(111) cleavage through a layer of substitutional Be on Cu sites in Cu [Fm3̄m] (1 Be per 4 primitive in-plane unit cells (planar density 4.52 × 10¹⁴ cm⁻²), electrically neutral cell, fracture plane between layers initially 2.06 Å apart) was studied in r²SCAN, where its unrelaxed separation energy at an opening displacement of 2.2 Å equals 2.982 J m⁻² and its unrelaxed cleavage energy at full separation equals 3.259 J m⁻².

(0001) cleavage through a layer of substitutional Fe on Co sites in Co [P6₃/mmc] (1 Fe per 4 primitive in-plane unit cells (planar density 4.78 × 10¹⁴ cm⁻²), electrically neutral cell, fracture plane between layers initially 1.98 Å apart) was studied in PBEsol, where its unrelaxed separation energy at an opening displacement of 2.2 Å equals 4.736 J m⁻² and its unrelaxed cleavage energy at full separation equals 5.108 J m⁻².

Within r²SCAN, cleavage through a sheet of S on Al sites in the (111) plane of Al [Fm-3m] (3.63 S per nm² or 1 per 4 primitive cells of the plane, neutral cell, cut between atomic planes 2.30 Å apart) is found to have an unrelaxed separation energy at an opening displacement of 0.25 Å of 0.097 J m⁻², an unrelaxed separation energy at an opening displacement of 0.45 Å of 0.255 J m⁻², an unrelaxed separation energy at an opening displacement of 0.49 Å of 0.289 J m⁻², an unrelaxed separation energy at an opening displacement of 0.65 Å of 0.422 J m⁻², an unrelaxed separation energy at an opening displacement of 0.9 Å of 0.610 J m⁻² and an unrelaxed separation energy at an opening displacement of 1.4 Å of 0.885 J m⁻².